Simulation summary

We ran PBEsol on AgBC<sub>4</sub>P<sub>3</sub>N (R3m) (remark: doubtful: the cell and its end members may not have kept one structure) and found that its energy of mixing ΔE<sub>mix</sub> (reference states: AgBC<sub>4</sub>N<sub>4</sub> and AgBC<sub>4</sub>P<sub>4</sub>, both in space group P-43m) is -24.34 meV/atom.

We ran AM05 on AgBC4P2N2 (Cmm2) (remark: doubtful: it includes the strain energy of another functional's geometry) and found that its energy of mixing ΔE<sub>mix</sub> (reference states: AgBC<sub>4</sub>N<sub>4</sub> and AgBC<sub>4</sub>P<sub>4</sub>, both in space group P-43m) is -31.62 meV/atom.